| compound | space group | case | method | result |
|---|---|---|---|---|
| MgMnSe₂ | P-4m2 | - | HSE12 | hole mass (harmonic mean over directions) 0.417 m_e; largest spin moment on one atom 4.526 μB |
| MgCdZn₄Se₆ | P3m1 | -0.75% uniaxial strain along [1-100] | GLLB-SC | calculated smallest direct gap 1.857 eV |